When IrV3O9 in C2/c, no. 15 is calculated with r2SCAN+U, the magnetic moment is 0.0 μB/atom. When LaLu(BO3)2 in P-1, no. 2 is calculated with r2SCAN, the magnetic moment is 0.0 μB/atom. We ran r2SCAN on orthorhombic BaCeO3 in Pnma, no. 62 and found that its magnetic moment is 0.0 μB/atom. We ran r2SCAN on K4Ni3Si12P8 in Pm-3n, no. 223 and found that its magnetic moment is 0.0 μB/atom. When Y2Si7O2 in R-3m is calculated with r2SCAN, the magnetic moment is 0.0 μB/atom. We ran r2SCAN on ordered Au2Ga0.4Al6.6N7 in P3m1, no. 156 and found that its magnetic moment is 0.0 μB/atom. We ran r2SCAN+rVV10 on BeSiN2 in Pmc2_1, no. 26 and found that its magnetic moment is 0.0 μB/atom. We ran r2SCAN on GaAlTiO5 in Amm2, no. 38 and found that its magnetic moment is 0.0 μB/atom.